Computed values

DD-PBE0 on HSE06 geometries gives the Zn interstitial in diamond cubic Si in Fd3̄m (charge +1, spin 1/2, about Td symmetry, nucleus: Si with 4 Si at 2.36 to 2.42 Å and 1 Zn at 2.47 Å, 2.47 Å from the atom with the most spin, mean of 4 alike) (remark: probably depends on the cell's size) a net unpaired spin inside the atomic Voronoi polyhedron of 0.024 electrons.